DFT results

Compound; Case; Functional; Remark; Result
amorphous 66SiO2–23ZrO2–11ZnO (mol%); -; r2SCAN with HSE06's shift; a learned potential made the glass; "theoretical Tauc gap 5.919 eV; n(633 nm) 1.656"
amorphous Zr18.18Al18.18O63.64; carbon interstitial defect (C_i), site average, E_F − E_V = 0, C reference: graphite; DFT-r2SCAN; "the same calculation in HSE06 failed its lab check; a learned potential made the glass"; "formation energy of the -2 charge state 10.11 eV; formation energy of the -3 charge state 13.81 eV; formation energy of the -4 charge state 16.84 eV"
amorphous Ge13Se52Te35; -; r2SCAN+rVV10; a learned potential made the glass; "material density 4.796 g/cm³; E-modulus 14.759 GPa; mean coordination number 2.327; mean bond length ⟨d⟩ 2.516 Å; formation energy per atom -0.018 eV/atom"
amorphous Hf18.18Si18.18O45.45N18.18; carbon substituting for oxygen (C_O), arithmetic mean over sites; DFT-HSE06; "this method failed its lab check in oxides; a learned potential made the glass"; "E(-/2-) - E_VBM 2.51 eV; E_CBM - E(-/2-) 1.87 eV; E(2+/0) - E_VBM 1.99 eV; E_CBM - E(2+/0) 2.39 eV; E(+/-) - E_VBM 2.11 eV; E_CBM - E(+/-) 2.27 eV"